DFT results

[PBEsol at r2SCAN's lattice] zinc blende SiGe, substitutional N impurity at the Si site (N_{Si}), an ordered alloy, charge +1, Td symmetry, local vibrational mode: the only one, 3-fold degenerate: ω_harm (64-site cell, 1 k-point) = 411 cm^-1
[r2SCAN-D4//ωB97X-D3(BJ)] gas-phase dissociative electron attachment e⁻ + AlH2(iPr) → AlH2 + iPr⁻ (remark: not checked against measurements): thermodynamic threshold (T = 0 K) = 3.10 eV
[transition-state theory with Eckart tunneling on PBE0-D3(BJ)//ωB97X-D3(BJ)] the gas-phase reaction Si(CH3)3(N(CH3)2) + cyclo[OSiH2OSiH2] → Si(CH3)3(OSiH2OSiH2N(CH3)2), second reactant: a molecular model of a siloxane ring of two Si; surface modeled: silica (remark: not checked against measurements; overstated, as the saddle lies below the reactants): log10 k at 100 °C (high-pressure limit, k in cm³ molecule⁻¹ s⁻¹) = -17.9, log10 k at 200 °C (high-pressure limit, k in cm³ molecule⁻¹ s⁻¹) = -17.6, log10 k at 300 °C (high-pressure limit, k in cm³ molecule⁻¹ s⁻¹) = -17.3, log10 k at 400 °C (high-pressure limit, k in cm³ molecule⁻¹ s⁻¹) = -17.1
[GGA-PBEsol] rock-salt MgO supercell with 1 of its 16 Mg atoms replaced by Be, epitaxial (111) film at -2% misfit strain, monoclinic Cm (remark: not checked against measurements): lowest non-acoustic phonon frequency at the gamma point (32-atom cell, LO-TO splitting omitted) = 202 cm^-1, highest Γ-point optical phonon frequency (32-atom cell, without LO-TO splitting) = 690 cm^-1